crystal	space group	system	measured	functional	remark	ionization potential [eV]
Sb2Te3	Pnma	free-standing 2D crystal, 2-layer slab	-	PBE+D3(BJ)	-	4.6
rock-salt CaTe	Fm-3m	(110) surface, 8.9 Å film	-	HSE06	-	4.9
SSe3Sn2	Pm	free-standing 2D crystal, 2-layer slab	-	PBE+D3(BJ)	doubtful	6.1
AlGaPSb (11-20) surface	P3m1	thickness t = 8.2 Å	-	LDA	-	5.3
BN	P-6m2	free-standing 2D crystal, 3-layer slab	-	rev-vdW-DF2	-	6.0
B2InN3	-	neutral nitrogen vacancy in a sheet, 24-atom host supercell	-	PBE+D3(BJ)	-	4.0
ScInN2	R-3m	(10-10) surface, 3.8 Å film	-	PBEsol	-	4.4
HfO6Sr2Ti (100) surface	I4/m	thickness t = 11.3 Å	-	PBE	-	6.1
Br2CdCl2Zn	Cm	free-standing 2D crystal, 1 layer thick	-	PBE+rVV10L	-	7.2
Al2O3	-	(0001) surface slab, thickness ~11 Å, In replacing the outermost Al atoms	-	r²SCAN	-	4.7
O5Ta2 (010) surface	Pmmn	thickness t = 19.7 Å	-	r²SCAN	-	5.9
GaInS3 (010) surface	Cc	thickness t = 10.0 Å	-	PBEsol	-	5.6
SbGaSe2Te	R3m	sheet, 1 layer	-	LDA	doubtful	4.7
monoclinic ZrO2	P21/c	(010) surface, 10.4 Å film	-	PBE	doubtful: the cell's symmetry or starting geometry may have kept it from a lower structure	3.6
Si-XII (10-11) surface	-	10.5 Å slab, dangling bonds saturated with H	-	PBE	-	4.4
Rh2O3(II)-type In2O3 (100) surface	-	thickness t = 16.0 Å	In2O3 (Ia-3): ionisation energy = 8.15 eV	HSE06@PBE	-	6.9